Computed values

We ran DD-r2SCAN on a vacancy of In in InGaZnO4 in P2/m (with its cations ordered, on the In site with 6 O neighbours at a mean 2.19 Å, net spin 1 μB at charge 0 and 2 μB at charge -1, in a metastable form at charge 0) (remark: may be a broken-symmetry spin state; one charge is never the lowest (negative U)) and found that its transition level ε(0/−) measured from the VBM is 1.28 eV and its transition level ε(0/−) measured down from the CBM is 2.80 eV.
When a metal-ferroelectric-metal stack of (001)-oriented P4mm PbTiO3 and Pt(001) electrodes at zero bias (17 cation planes thick, ending in TiO2, fcc Pt strained to fit the film, abrupt single-domain model, with Zr in place of all the outermost cations at its top interface, at the bottom electrode) is calculated with LDA on r2SCAN+rVV10 geometries (remark: the same calculation in r2SCAN+rVV10 missed its lab check; a band edge is near the Fermi level in r2SCAN+rVV10, so carriers may spill into the film; includes any change in the interface's bonding), the Δφ_Bn on switching P from pointing toward the electrode to pointing away from it is 0.50 eV.
When polar orthorhombic (Pca21) ZrO2 with Be on 3.12% of the cation sites and compensating vacancies on 1.56% of the O sites (stress-free, one quasi-random Zr31BeO63 cell, single domain, axis 1 the long one and 3 along the polarization as counted from fluorite) is calculated with r2SCAN+rVV10 (remark: not checked against measurements), the clamped-film piezoelectric coefficient d33,f along c is -6.31 pm/V.
When the initial uptake of tetraisopropoxohafnium after the inhibitor acetic acid (100 Pa; a full layer wherever it stays) on clean W(110) vs. a-Si3N4, σ(NH2) = 4.3 nm⁻², σ(NH) = 4.3 nm⁻² (partial pressure of the precursor: 10 Pa) is calculated with transition-state theory on r2SCAN+rVV10 (no better than guessing on published processes) (remark: this method missed its lab check on sticking probabilities; first steps on ideal surfaces, not a film's selectivity; one patch of a glass that a learned potential made; the slab has a lower form; this approach missed its lab check on selectivity; uptake on W(110) is rough), the log10 of the uptake selectivity for W(110) over Si3N4 (ratio of rates) at 150 °C is -32.0, the log10 of the uptake selectivity for W(110) over Si3N4 (ratio of rates) at 250 °C is -25.8 and the log10 of the uptake selectivity for W(110) over Si3N4 (ratio of rates) at 350 °C is -21.6.
When single Cr atom on freestanding 1H-MoS2 monolayer with an S divacancy formed by removing the top and bottom S atoms of one column (adsorption geometry, 79-atom sheet under periodic boundary conditions) is calculated with r2SCAN+rVV10, the HOMO energy referenced to vacuum at the atom-bearing face is -5.24 eV and the lowest unoccupied level relative to vacuum on the atom side is -4.57 eV.
We ran scalar-relativistic ωB97M-V on an isolated pair of neutral Mn and Ag atoms (lowest electronic state found, head-on collision, by centre-of-mass energy) (remark: not checked against measurements) and found that its closest-approach distance at 1000 eV is 0.604 Å and its closest-approach distance at 3000 eV is 0.4257 Å.
When a single Ir atom adsorbed on Mo(211) is calculated with transition-state theory on RPBE with r2SCAN+rVV10's prefactor (remark: the same calculation in r2SCAN+rVV10 missed its lab check on barriers), the surface-diffusion hop rate per path, second-lowest-barrier direction, 25 °C is 3.1e-12 s⁻¹, the surface-diffusion hop rate per path, second-lowest-barrier direction, 100 °C is 1.7e-07 s⁻¹, the surface-diffusion hop rate per path, second-lowest-barrier direction, 250 °C is 0.043 s⁻¹ and the surface-diffusion hop rate per path, second-lowest-barrier direction, 400 °C is 42 s⁻¹.
When the aqueous cleavage of the Ga-O bond of Ga(OH)2(H2O)-OGa(OH)2(H2O) (a cluster model of Ga2O3) by H3PO4 (3 further explicit waters, etchant at 1 mol/L, a path on which the metal first binds the new group) is calculated with r2SCAN-D4/SMD//B3LYP-D4 (remark: this method missed its lab check; the metal has fewer neighbors than in many solids, so may react far more easily than its film; the metal may hold too few waters; ωB97M-V's barriers on metals are below measured ones; forms with a further bridge, which can be much lower, were left out), the effective activation Gibbs energy at 25 °C (maximum rise above the lowest preceding minimum, reactants included) is 30.2 kJ mol⁻¹ and the log10 of the per-bond transition state theory rate in s⁻¹ at 25 °C in 1 M etchant is 7.5.
We ran LAK on r2SCAN geometries on an O atom (bonded to 3 Ga; 3.08 Å from the defect) at an O vacancy holding one H (charge -1; as H on metal; the missing O was bonded to 2 Ga and 2 Zn; nearest metals Ga at 1.4 Å, Ga at 1.7 Å, Ga at 2.1 Å, Ga at 3.0 Å and Ga at 3.6 Å) in non-crystalline Ga-Zn oxide of metal composition Ga:Zn = 5:1 (remark: such values missed their lab check; a learned potential made the glass; metals trap two of the electrons, and in HSE06 such forms are almost never as stable as charge +1) and found that its NQCC C_Q for ¹⁷O is 5.02 MHz.
We ran r2SCAN on r2SCAN+rVV10 geometries on a surface Al atom (bonded to 6 Ru and 3 Al, and to O of the adsorbate; 0.1 Å above the adsorbate-free surface's top heavy atom) beside intact adsorbed HCHO on bare RuAl(110) (coverage 1.00 per nm²) and found that its ground-state Bader charge of Al is 1.97 e and its final-state partial charge on Al from Bader analysis, including the charge of the core hole is 0.80 e.
When gaseous Cl2 (name: chlorine) is calculated with ωB97M-V//ωB97X-D3(BJ), the vertical ionization energy is 11.46 eV, the first adiabatic ionization energy is 11.34 eV and the adiabatic electron affinity (AEA) is 2.45 eV.
We ran HSE06 on Si on Mo's site in free-standing monolayer 2H-MoTe2 (remark: not checked against measurements) and found that its formation energy when neutral (from diamond-structure Si and bcc Mo) is 3.09 eV.